Simulation summary

r²SCAN+rVV10 predicts that a P42/mnm MoO2 (101)/Cmc21 Si2N2O (100) junction (remark: this method failed a lab check: work of separation) has a work of separation of 2.96 J/m². r²SCAN+rVV10 gives I4/mmm TiGa3(001) on I41md TaP(001) (remark: the work of separation and contact potential missed their lab checks) a work of separation of 2.63 J/m² and a contact potential of -0.04 eV. r²SCAN+rVV10 predicts that an I41/a BaMoO4 (001)/P-43m Cu3NbS4 (100) junction has a work of separation of 0.48 J/m² and an interface dipole of -1.45 eV. r²SCAN+rVV10 predicts that an I41md NbAs (001)/R-3m B (01-12) junction (remark: this method failed a lab check: work of separation) has a work of separation of 2.79 J/m².